DFT results

We ran transition-state theory on ωB97M-V//r²SCAN+rVV10 on the reaction O-H* + Ru(tmm)(CO)3 → O-Ru(CO)3(tmm·H)* (Ru(tmm)(CO)3 = tricarbonyl(trimethylenemethane)ruthenium) at a full inhibitor layer of (dimethylamino)trimethylsilane (bound by SiMe3(NMe2) + H* → SiC3H9* + C2H7N; 3.0 per nm²) on hydroxylated ZrO2(-111) in the monoclinic phase, with 4.5 bridging OH/nm² (at a gas pressure of 10 Pa, in a 1.33 nm² simulation cell) (remark: not checked against measurements; from a constrained structure, not a true saddle; the final products' energy is unknown; with estimated vibrations) and found that its log10 of the net rate per site in s⁻¹, ignoring competing reactions (150 °C) is -46.2, its log10 of the net rate per site in s⁻¹, ignoring competing reactions (250 °C) is -37.5 and its log10 of the net rate per site in s⁻¹, ignoring competing reactions (350 °C) is -31.5.
We ran rev-vdW-DF2 on PF2 surface species on a RuAl(100) slab with aluminum termination (remark: some starts fell apart, so it may be short-lived) and found that its shortest bond from adsorbate P to surface Al is 2.41 Å and its F-P bond length within the adsorbate is 1.63 Å.
We ran PW6B95-D3(BJ)//ωB97X-D3(BJ) on the gas-phase oxidative addition RuCl4 + H2 → RuH2Cl4 (remark: the same calculation in ωB97M-V missed its lab check on activation energies; a ground state's spin is unsure; spin-contaminated; part of the path wasn't followed, so the barrier may be higher; a far lower saddle may exist) and found that its transition-state enthalpy at 298 K (relative to the separated reactants, singlet path) is 106.3 kJ/mol.
When the gas-phase ion-pair formation e⁻ + SiMe2(OH)2 → SiMe2(OH)⁺ + OH⁻ + e⁻ is calculated with CCSD(T)//ωB97X-D3(BJ) (remark: not checked against measurements), the thermochemical threshold energy at 0 K is 10.20 eV.
We ran r²SCAN+rVV10//rev-vdW-DF2 on the reaction Ni(acac)2(g) + 3/2 [Al(N(CH3)2)3]2(g) → NiAl(s) + 2 Al(N(CH3)2)2(acac)(g) + 5 CH3NCH2(g) + 5/2 H2(g) (acac: acetylacetonate) (remark: this method missed its lab check, putting depositions too far uphill) and found that its electronic reaction energy is 5.49 eV, its reaction free energy with each gas at 1 bar (200 °C) is -0.97 eV, its reaction free energy with each gas at 1 bar (300 °C) is -2.11 eV and its reaction free energy with each gas at 1 bar (400 °C) is -3.25 eV.
We ran DFT-r2SCAN on N at the Σ13 (320)[001] symmetric tilt grain boundary in fcc Cu (interstitial, 4.34 solute atoms per nm²) and found that its shortest N-Cu distance is 1.81 Å, its Bader charge of the N solute is -1.25 e and its expansion normal to the boundary, relative to the clean one is 0.15 Å.
We ran r²SCAN+rVV10 on F2 on fluorinated wurtzite ZnO(10-10), surface F density 11.9 × 10¹⁴ cm⁻² (intact molecule, surface coverage 0.75 nm^-2) (remark: the surface is metastable, as it has a lower form; at best metastable, as a reacted form is lower in r2SCAN+rVV10) and found that its shortest nonbonded distance from adsorbate F to surface Zn is 2.70 Å and its largest change in F-F bond length on adsorption is 0.014 Å.
We ran DFT (LDA) on GaN in the flat-layer P6_3/mmc-type hexagonal structure (planarity imposed), 16.7% of cation sites occupied by B (on a wurtzite-phase (0001) template at +1% epitaxial strain, single quasirandom Ga40B8N48 supercell) (remark: not checked against measurements) and found that its lattice constant a is 3.079 Å and its lattice constant c is 5.165 Å.
When the reaction Rh(acac)3* + O* → Rh(acac)2* + CH3C(O)2CHC(CH3)O* on Rh(111) precovered with 5.1 O per nm² (1.57 nm² cell, acac: acetylacetonate) is calculated with RPBE//rev-vdW-DF2 (remark: the barrier may be too low, as DFT didn't follow the whole path; DFT didn't follow the whole path), the activation barrier from the separately adsorbed reactants is 1.59 eV.
When the formation of the RhCl⁺/O⁻ ion pair in electron collisions with free RhOCl molecules is calculated with CCSD(T)//ωB97X-D3(BJ) (remark: not checked against measurements; some of this molecule's thresholds have a large triples correction), the thermochemical threshold energy at 0 K is 11.52 eV.
When the reaction N-H* + Ru(PhEt)(Et-chd) → N-Ru(Et-chd)(PhEt·H)* (Ru(PhEt)(Et-chd) = (1-ethyl-1,4-cyclohexadiene)(ethylbenzene)ruthenium) at a full inhibitor layer of acetic acid (bound by AcOH + NH2* → C2H3O2* + NH3; 4.3 per nm²) on amorphous Si3N4 with surface densities of 4.3 NH2 and 4.3 NH per nm² (1.16 nm² surface unit cell) is calculated with r²SCAN+rVV10 (remark: one patch of a glass that a learned potential made; the slab has a lower form), the reacting H-C distance at the transition state is 1.38 Å, the reacting Ru-N distance at the transition state is 2.16 Å, the reacting N-H distance at the transition state is 2.38 Å and the reacting Ru-C distance at the transition state is 2.15 Å.
We ran ωB97M-V//ωB97X-D3(BJ) on the gas-phase dissociation SnCl2(OEt)⁻ → SnCl2⁻ + OEt (remark: not checked against measurements; a structure keeps a stray imaginary mode) and found that its dissociation energy at 0 K is 3.50 eV.
When CH2CH2OH on Mo(110) with 2.7 preadsorbed CH2CHCH2 per nm² (1.12 nm² surface supercell) is calculated with rev-vdW-DF2, the shortest bond from adsorbate C to surface Mo is 2.40 Å, the shortest bond from adsorbate O to surface Mo is 2.23 Å, the longest C-H bond length within the adsorbate is 1.13 Å, the C-C bond length within the adsorbate is 1.51 Å, the C-O bond length within the adsorbate is 1.47 Å and the O-H bond length within the adsorbate is 0.98 Å.
We ran DFT-r2SCAN on a free-standing 0.57 nm thick (110) film of CuAl2 (space group I4/mcm) (5 atomic layers, both faces Al-terminated and cut 1.35 Å above the next Al layer, with 4.9 N atoms/nm² adsorbed in an ordered layer on the top face, 300 K, current along [1-1-1]) (remark: not checked against measurements) and found that its ballistic conductance per width is 5.67 G₀/nm, its ballistic conductance per cross-sectional area is 0.778 ×10¹⁵ S/m², its ratio to the bulk's ballistic conductance per area is 0.814, its ratio to the bulk's conductivity (at the same constant relaxation time) is 0.477 and its ratio to the clean film's ballistic conductance (along the same crystal direction) is 0.734.
When the gas-phase ion-pair formation e⁻ + W(CO)2(N2) → W(CO)(N2)⁻ + CO⁺ + e⁻ is calculated with B2GP-PLYP-D3(BJ)//ωB97X-D3(BJ) (remark: not checked against measurements), the thermochemical threshold energy at 0 K is 15.36 eV.
We ran DFT-HSE06 on a vacant silicon site in zinc blende SiGe (an ordered alloy, charge -2, spin 1, about C3v symmetry, nucleus: Si with 4 Ge at 2.40 to 2.44 Å, 4.45 Å from the atom with the most spin, mean of 3 alike) (remark: the ground state is unsure; rough, as it's sensitive to the k-mesh; the isotropic part lacks core polarization) and found that its principal ²⁹Si hyperfine value (smallest in size) is -4.35 MHz, its principal ²⁹Si hyperfine value (middle in size) is -4.40 MHz and its principal ²⁹Si hyperfine value (largest in size) is -7.52 MHz.
When C2/m β-Ga2O3 as a free-standing (100) film of 6 cation layers (indexed using lattice parameters 12.2, 3.0 and 5.8 Å, 2×1 simulation cell, 2 HF per 35 Å² added to each of the two surfaces) is calculated with r²SCAN+rVV10 (remark: not checked against measurements), the surface stress along the cell's 6.08 Å edge (positive if tensile) is -0.54 N/m, the surface stress perpendicular to the cell's 6.08 Å edge (positive if tensile) is 0.55 N/m and the magnitude of the shear surface stress along the cell's 6.08 Å edge is 0.01 N/m.
When the recoil ejection of O from the surface of α-cristobalite SiO2(101) with 4.9 F per nm² (kick 50° from the outward normal at a random open azimuth to the O atom, which has 2 O-Si bonds to the surface and lies 1.42 Å below the highest atom, 1.63 nm² cell at 0 K) is calculated with PBEsol on r²SCAN geometries (remark: not checked against measurements), the frozen-atom removal energy (to take neutral O far away with every atom frozen) is 9.66 eV.
We ran ωB97M-V//PBE0-D3(BJ) on the gas-phase reaction Ti(N(CH3)2)4 → TiH(N(CH3)2)3 + CH3NCH2 (remark: this method missed its lab check on main-group barriers) and found that its activation enthalpy at 298 K (one step) is 196.8 kJ/mol.
We ran DFT-r2SCAN on N on As's site next to a vacancy of Ga in zinc-blende GaAs (space group F-43m) (charge -3, atom: Ga with 1 N at 1.92 Å and 3 As at 2.51 to 2.53 Å, 1.9 Å from the defect) and found that its Bader charge of Ga (ground state) is 0.94 e and its change in the Bader charge of Ga (from the perfect crystal) is 0.27 e.
We ran r²SCAN+rVV10 on a freestanding Hf0.5Zr0.5O2 membrane with (110) faces and 8 cation layers, derived from the polar oIII polymorph (Pca2_1) (polar axis c, Hf and Zr in alternate planes, with 1 × (3 O replaced by 2 N) on each face per 37 Å² cell) (remark: not checked against measurements) and found that its effective coordination number in cation layer 7 (counted from the face with the higher vacuum level) is 5.9 and its effective coordination number in cation layer 8 (counted from the face with the higher vacuum level) is 4.7.
We ran DFT-HSE06 on H interstitial in low-density amorphous InGaZnO4 (5.24 g/cm³) (sample #5 (168 atoms), Fermi level at the CBM, relative to ½H2) (remark: a learned potential made the glass; the activation energy is too high, to judge by measurements) and found that its lowest formation energy plus long-range migration barrier (charge +1) is 0.39 eV.
When TiCl4 adsorbed on a full inhibitor layer of acetic acid (bound by AcOH → C2H3O2* + ½ H2; 7.6 per nm²), less one molecule per cell, on clean (0001) facet of Ru (1.57 nm² surface unit cell) is calculated with transition-state theory on r²SCAN+rVV10 (remark: not checked against measurements; with estimated vibrations), the Arrhenius activation energy of molecular desorption (250 °C) is 0.57 eV, the log10 of the prefactor of molecular desorption in s⁻¹ (250 °C) is 16.2, the log10 of the rate constant of molecular desorption in s⁻¹ (150 °C) is 9.4, the log10 of the rate constant of molecular desorption in s⁻¹ (250 °C) is 10.7 and the log10 of the rate constant of molecular desorption in s⁻¹ (350 °C) is 11.6.
When free-standing monolayer h-BN with a four-atom hole (one N and its three neighbours) whose 6 rim atoms each carry one H, plus one adsorbed In atom is calculated with rev-vdW-DF2 on r²SCAN+rVV10 geometries (remark: the same calculation in r2SCAN+rVV10 missed its lab check), the binding energy (at its deepest site, against the free atom, positive if bound) is 0.41 eV, the energy relative to the free atom (at the transition state for passing through) is 1.25 eV, the energy relative to an adatom on the pristine sheet (at its deepest site) is -0.12 eV and the energy relative to an adatom on the pristine sheet (at the transition state for passing through) is 1.54 eV.
When an O atom (bonded to 3 In and 1 Zn at 1.99 to 2.28 Å) (the higher in coupling of 2 such) in amorphous InGaZnO_x (In/Ga/Zn molar ratio 10/1/1) (undefected host, quenched structure no. 2) is calculated with HSE06 on r²SCAN geometries (remark: such values missed their lab check; a learned potential made the glass), the quadrupole coupling C_Q of ¹⁷O is 2.58 MHz.
When CH3C(N)NC/CoAl(110) with mixed Al/Co termination is calculated with rev-vdW-DF2 (remark: the program warned about an electronic state), the net Bader charge on the adsorbate is -1.63 e, the work function change on adsorption (one adsorbate per 0.91 nm²) is -0.35 eV and the highest harmonic wavenumber of the adsorbate is 3051 cm-1.
We ran DFT-HSE06 on w-GaN:(Zn,O) with Zn substituting 8.33% of cations and O substituting 8.33% of anions (stress-free, Ga44Zn4N44O4 SQS supercell, one configuration) (remark: not checked against measurements) and found that its static permittivity perpendicular to c (at fixed strain) is 9.36 and its static permittivity along c (at fixed strain) is 10.42.
When gaseous SiF(NH3)⁻ (triplet, in loosely held pieces, anion of: amminefluorosilicon) is calculated with ωB97X-D3(BJ), the Si-F distance is 1.711 Å and the Si-N distance is 3.885 Å.
We ran r²SCAN + a Boltzmann size-effect model on Ni4YB (space group P6/mmm, no. 191) ((11-20)-oriented single crystal, current direction [0001], completely diffuse boundary scattering at the surfaces) (remark: not checked against measurements; its bulk resistivity comes from a calculation that missed its lab check) and found that its thin-film resistivity at 295 K (5 nm thick) is 13.9 μΩ cm, its thin-film resistivity at 295 K (10 nm thick) is 11.8 μΩ cm and its thin-film resistivity at 295 K (20 nm thick) is 10.8 μΩ cm.
We ran r²SCAN+rVV10 on layered hexagonal (held flat) Al0.75Sc0.25N with La on 2.08% of the cation sites (stress-free, one quasi-random Al35Sc12LaN48 cell) (remark: the same calculation in HSE06 missed its lab check) and found that its calculated band gap (counting any defect levels) is 2.1 eV.
We ran ωB97M-V//ωB97X-D3(BJ) on gaseous TiF4(NMe3) (name: tetrafluoro(trimethylamine)titanium) and found that its Ti 3d share of the extra electron's orbital in the relaxed anion is 76 %, its F 2p share of the extra electron's orbital in the relaxed anion is 14 %, its share of the extra electron's orbital in the relaxed anion that lies outside the free atoms' occupied shells is 10 % and its root-mean-square radius of the extra electron's orbital in the relaxed anion is 1.1 Å.
When silicon diffusion by exchange with a vacancy in TiB2 (titanium diboride) (space group P6/mmm, no. 191) (substitutional on the Ti site, paired with V_Ti) is calculated with optB86b-vdW on r²SCAN geometries (remark: the same calculation in r2SCAN missed its lab check; may not be converged with the cell's size; an upper bound), the activation energy of diffusion at a fixed vacancy concentration is 4.10 eV.